r2SCAN run on Nb₂CaS₆ (P1) finished: maximum magnetic moment on an individual atom = 0.44 Bohr magnetons, magnetic polarization J = 0.00 T, magnitude of the spin polarisation of the Fermi-level density of states = 0.00 %, energy by which FM order is favored over the best competing order = -16 meV per magnetic atom
r²SCAN+rVV10 run on Mn₂ScSi₂ (I4/mmm) finished: maximum magnetic moment on an individual atom = 2.34 Bohr magnetons, magnetic polarization J = 0.00 T, magnitude of the spin polarisation of the Fermi-level density of states = 0.00 %, energy by which FM order is favored over the best competing order = -29 meV per magnetic atom
r2SCAN run on Nb5V2N8 (Cmcm) (remark: the magnetic order is undecided) finished: maximum magnetic moment on an individual atom = 1.26 Bohr magnetons, magnetic polarization J = 0.23 T, magnitude of the spin polarisation of the Fermi-level density of states = 89 %, energy by which FM order is favored over the best competing order = 2 meV per magnetic atom
r2SCAN run on BiCuMn (P4/nmm) finished: maximum magnetic moment on an individual atom = 4.16 Bohr magnetons, magnetic polarization J = 0.00 T, magnitude of the spin polarisation of the Fermi-level density of states = 0.00 %, energy by which FM order is favored over the best competing order = -7 meV per magnetic atom
r2SCAN run on La2TiAu4O2 (P4/mmm) (remark: the magnetic order is undecided) finished: maximum magnetic moment on an individual atom = 0.63 Bohr magnetons, magnetic polarization J = 0.00 T, magnitude of the spin polarisation of the Fermi-level density of states = 0.00 %, energy by which FM order is favored over the best competing order = -3 meV per magnetic atom
HSE06 run on Cu₂Eu₃Se₄ (R-3m) (remark: the magnetic order is undecided) finished: maximum magnetic moment on an individual atom = 6.91 Bohr magnetons, magnetic polarization J = 1.09 T, energy by which FM order is favored over the best competing order = 0.0 meV per magnetic atom
r2SCAN run on ZrTiCr2As2 (Pmc21) finished: maximum magnetic moment on an individual atom = 2.80 Bohr magnetons, magnetic polarization J = 0.01 T, magnitude of the spin polarisation of the Fermi-level density of states = 19 %, energy by which FM order is favored over the best competing order = -212 meV per magnetic atom
r²SCAN+rVV10 run on Fe₆Bi₅CsO₁₇ (C2) finished: maximum magnetic moment on an individual atom = 3.67 Bohr magnetons, magnetic polarization J = 0.00 T, energy by which FM order is favored over the best competing order = -260 meV per magnetic atom
r²SCAN+rVV10 run on NbIn₃S₆ (C2/m) finished: maximum magnetic moment on an individual atom = 0.44 Bohr magnetons, magnetic polarization J = 0.00 T, energy by which FM order is favored over the best competing order = -3 meV per magnetic atom
r2SCAN run on Y4B (Cmcm) (remark: the magnetic order is undecided) finished: maximum magnetic moment on an individual atom = 0.41 Bohr magnetons, magnetic polarization J = 0.00 T, magnitude of the spin polarisation of the Fermi-level density of states = 0.00 %, energy by which FM order is favored over the best competing order = 0.0 meV per magnetic atom
r²SCAN+U run on GaV3O6 (Ia-3) finished: maximum magnetic moment on an individual atom = 1.52 Bohr magnetons, magnetic polarization J = 0.00 T, energy by which FM order is favored over the best competing order = -13 meV per magnetic atom
r2SCAN run on La₇B (C2/m) finished: maximum magnetic moment on an individual atom = 0.14 Bohr magnetons, magnetic polarization J = 0.00 T, magnitude of the spin polarisation of the Fermi-level density of states = 0.00 %